DFT results

We ran transition-state theory on optB88-vdW//r2SCAN+rVV10 (no better than guessing on published processes) on the initial uptake of MoO2Cl2 after the inhibitor acetylacetone (enol) (100 Pa; a full layer wherever it stays) on bare Mo(110) vs. amorphous Si3N4 (4.3 nm⁻² NH2, 4.3 nm⁻² NH) (precursor partial pressure 10 Pa) (remark: r2SCAN+rVV10 missed its lab check on sticking probabilities; first steps on ideal surfaces, not a film's selectivity; one patch of a glass that a learned potential made; the limits are for a further step that takes 1 s or no time; the slab has a lower form; this approach missed its lab check on selectivity; uptake on Mo(110) is rough) and found that its lower bound on the orders of magnitude by which uptake is faster on Mo(110) than on Si3N4 at 250 °C is 22.7, its lower bound on the orders of magnitude by which uptake is faster on Mo(110) than on Si3N4 at 400 °C is 16.5, its lower bound on the orders of magnitude by which uptake is faster on Mo(110) than on Si3N4 at 550 °C is 11.0, its upper bound on log10 of the uptake-rate ratio, Mo(110) to Si3N4, at 250 °C is 27.3, its upper bound on log10 of the uptake-rate ratio, Mo(110) to Si3N4, at 400 °C is 20.1 and its upper bound on log10 of the uptake-rate ratio, Mo(110) to Si3N4, at 550 °C is 17.1.